Calculated properties

According to PET-MAD-S 1.6 (machine-learned potential), Mg4TaNbN6 (Cm) (remark: doubtful: the cell and its end members may not have kept one structure) has an energy of mixing from Mg2TaN3 and Mg2NbN3 in the Cmc21 structure of 17.56 meV/atom.